Task: estimate the LAK on r2SCAN geometries result for an O atom (neighbours Ga at 1.84 Å (which has 4 O), Ga at 1.89 Å (4 O), In at 2.31 Å (4 O); 3.07 Å from the defect) at an O vacancy (charge +1; the missing O was bonded to 2 In, 1 Ga and 1 Zn; nearest metals Ga at 1.9 Å, Zn at 2.4 Å, In at 2.7 Å, In at 2.8 Å and Zn at 3.4 Å) in amorphous InGaZnO4 of low density (4.75 g/cm³) (remark: not checked against measurements; a learned potential made the glass; this form is never the stable one in HSE06).
Answer: isotropic ¹⁷O hyperfine coupling -68.5 MHz, principal ¹⁷O hyperfine value (smallest in size) -54.3 MHz, principal ¹⁷O hyperfine value (middle in size) -54.5 MHz and principal ¹⁷O hyperfine value (largest in size) -96.6 MHz